compound & system & method & remark & result \\
\hline
the reaction Ta(CH3O)4(NH3)* → Ta(CH3O)3(NH3)* + CH3O* on N-terminated ε-TaN(10-11) & - & harmonic transition-state theory on rev-vdW-DF2 & this method missed its lab check on barriers; the barrier may be too low, as DFT didn't follow the whole path & log10 of the forward rate coefficient in s⁻¹ at 200 °C 9.6; log10 of the forward rate coefficient in s⁻¹ at 300 °C 10.2; log10 of the forward rate coefficient in s⁻¹ at 400 °C 10.7; log10(k_rev/s⁻¹) at 300 °C, per site at unit coverages 4.9 \\
reaction of adsorbed Ir(CH2CHCH2)(CO)3 with adsorbed O to give adsorbed Ir(CH2CCH2)(CO)3 and adsorbed OH on Ir(211) pre-covered with 7.7 O atoms per nm² & surface cell area 1.82 nm² & harmonic transition-state theory on optB88-vdW//rev-vdW-DF2 & the same calculation in rev-vdW-DF2 missed its lab check on clean surfaces' barriers; an adsorbed state may be short-lived; it may split as it lands; the barrier may be too high, as the path starts above the reactants' lowest state; may be too fast, as any rise to the separated fragments isn't counted & base-10 logarithm of the per-site forward rate constant in s⁻¹ at 200 °C and unit coverages -7.9; base-10 logarithm of the per-site forward rate constant in s⁻¹ at 300 °C and unit coverages -4.4; base-10 logarithm of the per-site forward rate constant in s⁻¹ at 400 °C and unit coverages -1.9 \\
the reaction Ru(CH2CHCHCH2)(PhEt)* → Ru(CH2CHCHCH)(PhEt)* + H* on Ru(10-15) precovered with 5.9 CO per nm² & 1.69 nm² cell, PhEt: ethylbenzene & harmonic transition-state theory on r2SCAN+rVV10//rev-vdW-DF2 & the same calculation in rev-vdW-DF2 missed its lab check on clean surfaces' barriers; an adsorbed state may be short-lived; may be too fast, as any rise to the separated fragments isn't counted & log10 of the forward rate coefficient in s⁻¹ at 200 °C 7.2; log10 of the forward rate coefficient in s⁻¹ at 300 °C 8.1; log10 of the forward rate coefficient in s⁻¹ at 400 °C 8.7 \\
surface step CHCHCHCCH* + O* → CHCCHCHC* + OH* on the (111) face of copper & - & harmonic transition-state theory on r2SCAN+rVV10//rev-vdW-DF2 & the same calculation in rev-vdW-DF2 missed its lab check on barriers & base-10 logarithm of the per-site forward rate constant in s⁻¹ at 200 °C and unit coverages 2.8; base-10 logarithm of the per-site forward rate constant in s⁻¹ at 300 °C and unit coverages 4.6; base-10 logarithm of the per-site forward rate constant in s⁻¹ at 400 °C and unit coverages 5.9; log10(k_rev/s⁻¹) at 300 °C, per site at unit coverages 3.6 \\
HI* → H* + I* on N(CH3)2-precovered Mo(110) (4.5 N(CH3)2/nm²) & surface cell area 1.12 nm² & harmonic transition-state theory on rev-vdW-DF2 & this method missed its lab check on clean surfaces' barriers; the layer rearranges into a higher form than its reference, and a lower one may exist; the saddle is mainly another motion than the bond's breaking & log10 of the forward rate coefficient in s⁻¹ at 200 °C 10.0; log10 of the forward rate coefficient in s⁻¹ at 300 °C 10.5; log10 of the forward rate coefficient in s⁻¹ at 400 °C 10.9; log10(k_rev/s⁻¹) at 300 °C, per site at unit coverages -9.2 \\
AlHI* dissociation to AlI* + H* on the (110) face of Al-terminated D0₂₃ (ZrAl3-type) ZrAl3 & - & harmonic transition-state theory on rev-vdW-DF2 & this method missed its lab check on barriers & log10 of the forward rate coefficient in s⁻¹ at 200 °C 10.8; log10 of the forward rate coefficient in s⁻¹ at 300 °C 11.3; log10 of the forward rate coefficient in s⁻¹ at 400 °C 11.6; log10(k_rev/s⁻¹) at 300 °C, per site at unit coverages 11.7 \\
SiHF2* → SiHF* + F* on Co/Si-terminated CoSi2(110) & - & harmonic transition-state theory on optB88-vdW//rev-vdW-DF2 & the same calculation in rev-vdW-DF2 missed its lab check on barriers & log10 of the forward rate coefficient in s⁻¹ at 200 °C 6.6; log10 of the forward rate coefficient in s⁻¹ at 300 °C 7.8; log10 of the forward rate coefficient in s⁻¹ at 400 °C 8.6; log10(k_rev/s⁻¹) at 300 °C, per site at unit coverages 10.0 \\
conversion of the ring species cyclo[CH2CH2CH2CH2CH2CH2CHCH]* to cyclo[CH2CH2CH2CHCH2CH2CHCH]* with release of H* onto Rh(100) & - & harmonic transition-state theory on RPBE//rev-vdW-DF2 & - & log10 of the forward rate coefficient in s⁻¹ at 200 °C 0.2; log10 of the forward rate coefficient in s⁻¹ at 300 °C 2.3; log10 of the forward rate coefficient in s⁻¹ at 400 °C 3.8; log10(k_rev/s⁻¹) at 300 °C, per site at unit coverages 8.0; log10 of the reactive sticking probability at 300 °C -12.2 \\
CHCC* → CCC* + H* on Al/Ru-terminated RuAl(110) & - & harmonic transition-state theory on optB88-vdW//rev-vdW-DF2 & the same calculation in rev-vdW-DF2 missed its lab check on barriers & log10 of the forward rate coefficient in s⁻¹ at 200 °C 4.1; log10 of the forward rate coefficient in s⁻¹ at 300 °C 5.7; log10 of the forward rate coefficient in s⁻¹ at 400 °C 6.9; log10(k_rev/s⁻¹) at 300 °C, per site at unit coverages 6.8 \\
the reaction CH3NH* → CH3* + NH* on Pt(111) & - & harmonic transition-state theory on rev-vdW-DF2 & this method missed its lab check on barriers & log10 of the forward rate coefficient in s⁻¹ at 200 °C -4.7; log10 of the forward rate coefficient in s⁻¹ at 300 °C -1.6; log10 of the forward rate coefficient in s⁻¹ at 400 °C 0.7; log10(k_rev/s⁻¹) at 300 °C, per site at unit coverages -5.1 \\
*CH3CH(CH3)NCH → *CH3C(CH3)NCH + *H on NiAl(100) (Al-terminated) & - & harmonic transition-state theory on rev-vdW-DF2 & this method missed its lab check on barriers & log10 of the forward rate coefficient in s⁻¹ at 200 °C 3.3; log10 of the forward rate coefficient in s⁻¹ at 300 °C 5.0; log10 of the forward rate coefficient in s⁻¹ at 400 °C 6.2; log10(k_rev/s⁻¹) at 300 °C, per site at unit coverages 7.7 \\
reaction Al(acac)Cl2* → Al(acac)Cl* + Cl* on Al/Cu-terminated θ-CuAl2(101) & acac: acetylacetonate & harmonic transition-state theory on RPBE//rev-vdW-DF2 & no saddle, as the path falls straight to the products; the reactant is unbound in this method, so this means little & log10 of the forward rate coefficient in s⁻¹ at 200 °C 12.4; log10 of the forward rate coefficient in s⁻¹ at 300 °C 12.4; log10 of the forward rate coefficient in s⁻¹ at 400 °C 12.4 \\